Simulation summary

Crystal; System; Functional; Remark; Result
gaseous ZrI; name: zirconium monoiodide; ωB97M-V//ωB97X-D3(BJ); a ground state's spin is unsure; ionization energy without geometry relaxation 6.49 eV
gaseous Hacnac; name: 4-methylamino-3-penten-2-one; B2GP-PLYP-D3(BJ)//ωB97X-D3(BJ); -; "ionization energy without geometry relaxation 7.89 eV; adiabatic ionisation potential (AIP) 7.65 eV"
gaseous SiCl(OEt); name: chloro(ethoxo)silicon; B2GP-PLYP-D3(BJ)//ωB97X-D3(BJ); not checked against measurements; "ionization energy without geometry relaxation 9.56 eV; adiabatic ionisation potential (AIP) 8.88 eV; adiabatic electron affinity 0.39 eV; vertical electron detachment energy of the anion 0.85 eV"
gaseous SeO2F; name: fluorodioxoselenium; ωB97M-V//ωB97X-D3(BJ); "not checked against measurements; spin-contaminated"; ionization energy without geometry relaxation 11.95 eV
gaseous CoO2; name: cobalt dioxide; ωB97M-V//ωB97X-D3(BJ); "not checked against measurements; a ground state's spin is unsure; spin-contaminated"; "ionization energy without geometry relaxation 10.67 eV; EA_vert 3.05 eV; adiabatic electron affinity 3.20 eV"
gaseous LuBr; name: lutetium monobromide; CCSD(T)//ωB97X-D3(BJ); not checked against measurements; "ionization energy without geometry relaxation 7.09 eV; adiabatic ionisation potential (AIP) 7.09 eV"
gaseous IrF(CO)2; name: dicarbonylfluoroiridium; ωB97M-V//ωB97X-D3(BJ); not checked against measurements; "ionization energy without geometry relaxation 9.70 eV; adiabatic ionisation potential (AIP) 9.41 eV; EA_vert 1.27 eV; adiabatic electron affinity 1.77 eV; vertical electron detachment energy of the anion 2.32 eV"
gaseous Cl2; name: chlorine; r2SCAN-D4//ωB97X-D3(BJ); this method's mean absolute error is over its lab check's limit; "ionization energy without geometry relaxation 11.28 eV; adiabatic electron affinity 2.71 eV"
gaseous Sn(nBu)Cl2; name: butyldichlorotin; ωB97M-V//ωB97X-D3(BJ); not checked against measurements; "ionization energy without geometry relaxation 8.41 eV; adiabatic ionisation potential (AIP) 7.27 eV; EA_vert 2.36 eV; adiabatic electron affinity 3.10 eV; vertical electron detachment energy of the anion 3.50 eV"
gaseous GaH3(py); name: trihydrido(pyridine)gallium; B2GP-PLYP-D3(BJ)//ωB97X-D3(BJ); not checked against measurements; "ionization energy without geometry relaxation 9.41 eV; adiabatic ionisation potential (AIP) 8.37 eV; EA_vert 0.10 eV; adiabatic electron affinity 0.50 eV; vertical electron detachment energy of the anion 0.72 eV"
gaseous Mo(NtBu)F2; name: (tert-butylimido)difluoromolybdenum; r2SCAN-D4//ωB97X-D3(BJ); not checked against measurements; "ionization energy without geometry relaxation 8.12 eV; adiabatic ionisation potential (AIP) 7.63 eV; EA_vert 1.00 eV; adiabatic electron affinity 1.10 eV; vertical electron detachment energy of the anion 1.14 eV"
gaseous GeCl(NMe2); name: chloro(dimethylamido)germanium; B2GP-PLYP-D3(BJ)//ωB97X-D3(BJ); not checked against measurements; "ionization energy without geometry relaxation 9.02 eV; adiabatic ionisation potential (AIP) 8.41 eV; EA_vert 0.07 eV; adiabatic electron affinity 0.50 eV; vertical electron detachment energy of the anion 1.33 eV"